Computed values

amorphous SiO2 with 4.1 OH per nm², reaction O-H* + Mo(MeCp)(CO)2(NO) → O-Mo(CO)2(NO)* + MeCpH (Mo(MeCp)(CO)2(NO) = dicarbonyl(methylcyclopentadienyl)(nitrosyl)molybdenum) at a full inhibitor layer of bis(dimethylamino)dimethylsilane (bound by SiMe2(NMe2)2 + H* → SiC4H12N* + C2H7N; 2.1 per nm²), 1.45 nm² cell, gas at 10 Pa by transition-state theory on optB88-vdW//r²SCAN+rVV10 (remark: not checked against measurements; one patch of a glass that a learned potential made; the slab has a lower form; with estimated vibrations) => Arrhenius desorption energy E$_{des}$ of the gaseous product, T = 250 °C 0.62 eV, log10 k$_{des}$ (k$_{des}$ in s⁻¹) for the gaseous product at 250 °C 11.7